## ZrNb (Pm-3m)
DFT (PBEsol) results
density of states within about 0.2 eV of the Fermi level: 1.879 states/eV per atom
mean Fermi velocity: 4.273 10⁵ m/s

## ordered Ga0.25In0.75As (P-3m1), sheared by +3% between the [1-100] and [0001] axes
r2SCAN meta-GGA results
remark: doubtful
density of states within about 0.2 eV of the Fermi level: 0.364 states/eV per atom

## Y5Ge (C2/m)
DFT-LDA results
remark: doubtful: the average over energy may be far from the value at the Fermi level itself, and can even change the other way
density of states within about 0.2 eV of the Fermi level: 1.330 states/eV per atom

## Fe2PtPd (Cmmm)
DFT (PBEsol) results
density of states within about 0.2 eV of the Fermi level: 0.644 states/eV per atom
mean Fermi velocity: 4.346 10⁵ m/s
spin polarisation near the Fermi level: -43.33 %
shear modulus (Hill average): 99.96 GPa
Young's modulus (Hill average): 259.6 GPa
largest spin moment on one atom: 2.908 μB

## CoMn2Ni (P4/mmm), on the lattice of CoPt2Ni
HSE06 hybrid DFT results
density of states within about 0.2 eV of the Fermi level: 0.384 states/eV per atom
spin polarisation near the Fermi level: -45.95 %
largest spin moment on one atom: 4.086 μB

## PdCoIn2 (Fm-3m)
HSE12s results
density of states within about 0.2 eV of the Fermi level: 0.193 states/eV per atom
spin polarisation near the Fermi level: -5.88 %
largest spin moment on one atom: 1.987 μB

## RhNiCuSn (F-43m)
HSE06 hybrid DFT results
remark: doubtful: a missing or small moment may come from starting with too little spin, or none
density of states within about 0.2 eV of the Fermi level: 0.469 states/eV per atom
mean Fermi velocity: 5.592 10⁵ m/s

## NiCuSb2 (P-3m1), -1% equibiaxial strain in (11-20)
r2SCAN meta-GGA results
density of states within about 0.2 eV of the Fermi level: 0.356 states/eV per atom
mean Fermi velocity: 7.702 10⁵ m/s
energy relative to the unstrained cell: 1.899 meV/atom
mean in-plane stress, positive in tension: -1.690 GPa